Calculated properties

According to LC-ωPBE-D3(BJ)/SMD//B3LYP-D4, the aqueous cleavage of the Si-O bond of Si(OH)3-OGe(OH)3 (a cluster model of SiGe's oxide) by HF with H3PO4 (3 further explicit waters, etchant at 1 mol/L, its parts already together, associative path) (remark: this method missed its lab check) has a ΔG of the reactant complex vs. separated reactants (25 °C) of 17.1 kJ/mol, a Gibbs energy of activation for TS1 measured from the separated reactants (Si-F formation and H transfer, 25 °C) of 59.4 kJ/mol, a free energy of intermediate 1 (adduct) at 25 °C with respect to the separated reactants of 30.6 kJ/mol, a free energy of the hydrogen-transfer transition state TS2 with respect to the isolated reactants at 25 °C of 30.8 kJ/mol, a free energy of intermediate 2 (an adduct) with respect to the isolated reactants at 25 °C of 20.8 kJ/mol and a ΔG(separated reactants → Si-O cleavage TS3) at 25 °C of 29.1 kJ/mol.
At the r²SCAN + T-matrix and Boltzmann transport level, As on In's site in zinc-blende InP (space group F-43m) (charge +1, 1 unpaired electron, no free-carrier scattering) (remark: this method missed its lab check on dopants that give free carriers; the defect's scattering is probably a little low; leaves out scattering by the defect's spin or reorientation) shows a lattice heat conductivity for 1 × 10¹⁷ defects per cubic centimetre at 300 K of 63.5 W/mK, a κ_ph (T = 300 K, n_def = 1 × 10¹⁸ cm⁻³) of 58.4 W/mK, a phononic thermal conductivity at 300 K with 1 × 10¹⁹ defects per cubic centimetre of 40.4 W/mK, a k_ph (300 K, defect conc. 1e20 cm⁻³) of 19.2 W/mK and a lattice thermal conductivity (LTC) with 1 × 10^21 defects/cm^3 at T = 300 K of 7.34 W/mK.
According to r²SCAN+rVV10, a 3-atom Zn cluster on Ru(0001), with a quarter layer of O in hcp hollows (2×2) (unreacted with the surface) (remark: this method missed its lab check; the slab's magnetism may be an artefact) has a heaped or upright form energy, taken relative to the flat-lying form of 2.28 eV.
At the r²SCAN with half a core hole level, an O atom (neighbours Zn at 1.84 Å (which has 3 O), Zn at 1.89 Å (4 O), In at 2.07 Å (5 O); 2.65 Å from the defect) at an O vacancy (charge 0; the missing O was bonded to 3 In and 1 Zn; nearest metals In at 1.8 Å, In at 2.1 Å, Zn at 2.4 Å, In at 2.4 Å and Ga at 2.9 Å) in amorphous In-Ga-Zn oxide (In:Ga:Zn = 3:1:1) (1 eV broadening, energy scale calibrated to ZnO's measured peak) (remark: such values missed their lab check; a learned potential made the glass) shows an E_onset (O K-edge, σ = 0.25 Mb) of 531.37 eV, a spectral centroid E_c of the oxygen K-edge absorption in the range 528 to 548 eV of 538.73 eV, a location of the 1st of 4 maxima in the O K-edge absorption cross-section of 535.6 eV, an O K-edge XAS peak position (peak 2 of 4) of 540.2 eV, an O K-edge XANES peak position (peak 3 of 4) of 542.6 eV and an O K-edge NEXAFS peak position (4th of 4) of 546.4 eV.
According to r²SCAN on HSE06 geometries, a Ti_Hf-C_O pair in HfO2 (space group #29) (charge -1, spin 1/2, on the O site with 3 Hf at a mean 2.10 Å, about C1 symmetry, nucleus: O with 3 Hf at 2.04 to 2.14 Å, 2.73 Å from the atom with the most spin) (remark: this charge is never the stable one; the electron may be partly the host's own) has an eQV_zz/h at the ¹⁷O nucleus of 1.61 MHz and a Voronoi spin population of the atom of 0.041 electrons.
According to r²SCAN on HSE06 geometries, vanadium at a substitutional site in C (space group #227) (charge 0, spin 1/2, about D2d symmetry, nucleus: C with 4 C at 1.50 to 1.56 Å, 2.58 Å from the atom with the most spin, mean of 8 alike) has a Voronoi spin population of the atom of 0.013 electrons.
At the PBEsol ΔSCF on r²SCAN geometries level, an O atom (bonded to 3 Hf at 2.01 to 2.15 Å; 2.7 Å from the defect's centre; 4.3 Å into the monoclinic HfO2(010) from the electrode's outer plane) at N on O's site (2.1 Å into the monoclinic HfO2(010) from the electrode's outer plane) in a stack of monoclinic HfO2(010) sandwiched between TiN(001) electrodes with an excess of 3.7 O atoms/nm² (remark: atoms' shifts narrowly missed their lab check; one small model of the interface; the shift's zero is unsure by a few tenths of an eV) shows an O 1s XPS chemical shift relative to the average binding energy 3–5.5 Å from the metal electrode in defect-free monoclinic HfO2(010) of -0.40 eV, an O 1s binding-energy shift excluding final-state screening, referenced to the average 3 to 5.5 Å from the metal in monoclinic HfO2(010) without the defect of -0.32 eV and a final-state contribution to the O 1s core-level shift relative to the average line 3 to 5.5 Å from the metal in defect-free monoclinic HfO2(010) of -0.08 eV.
At the HSE06 on r²SCAN geometries level, an O atom (bonded to 2 Ga and 1 Zn; 2.88 Å from the defect) at an O vacancy (charge +2; the missing O was bonded to 1 Ga and 3 Zn; nearest metals Zn at 2.2 Å, Zn at 2.4 Å, Zn at 2.8 Å, Ga at 2.9 Å and Ga at 3.1 Å) in gallium zinc oxide (amorphous, 1 Ga per 5 Zn) (remark: such values missed their lab check; a learned potential made the glass; includes a lasting rearrangement of the glass) shows a ¹⁷O quadrupolar coupling constant C_Q of 6.77 MHz.
According to PBEsol, Pca2₁ HfO2 with 6.25% Y on cation sites, compensated by vacancies on 1.56% of O sites ((001) film under +3% biaxial strain, one quasirandom Hf30Y2O63 supercell, lowest of the unconstrained polarization-reversal paths found, 32 f.u. reversed) (remark: not checked against measurements; the path passes a structure below both polar states; its saddle is one of uniform reversal) has an activation barrier for ferroelectric switching of 15.9 meV per formula unit.
According to r2SCAN, (V_O + 2H) near the interface of 4H-SiC(11-20) with overlying SiO2 (0.6 angstroms inside the SiO2 (amorphous) from interface 1) (remark: one site in one model; the passivant doesn't stay bonded at the defect; the defect moves or rebonds away from this site; the same calculation in HSE06 missed its lab check) has an E(+1/0) − E_V in terms of the 4H-SiC valence band edge of 0.83 eV.
At the binary-encounter-Bethe (BEB) theory on G0W0 levels//ωB97X-D3(BJ) level, gaseous WF5(NEtMe) (name: (ethylmethylamido)pentafluorotungsten) (remark: not checked against measurements) shows a σ_max (total electron-impact ionization) of 20.1 Å² and a position of the maximum in the electron ionisation cross-section of 96 eV.
At the level of a mean-field microkinetic model on RPBE//rev-vdW-DF2 (worse than guessing on published processes), thermal ALD of CuAl2 on Al/Cu-terminated θ-CuAl2(101) from Cu(dmap)2, then Al(CH3CH(CH2)CH3)3 (doses: 10 Pa for 2 s then 100 Pa for 10 s, with 5 s purges, dmap: 1-dimethylamino-2-propoxide) (remark: this model missed its lab check; the precursor already loosens a ligand as it lands; the model has no sink for the precursor's carbon, so any that stays limits growth; saturation is unsure, as dense layers rebuild the surface; no growth of CuAl2, with solid Al2O3 favoured; that may be false, as this functional puts deposition too far uphill) shows a net growth per cycle (GPC) of Al at 100 °C of 0.00 atoms/nm² and a net growth per cycle (GPC) of Cu at 100 °C of 0.00 atoms/nm².